| Compound | Theory | Remark | Closest interatomic contact involving manganese [angstrom] |
|---|---|---|---|
| γ-HMnO₂ | PBEsol | not the ground state | 1.917 |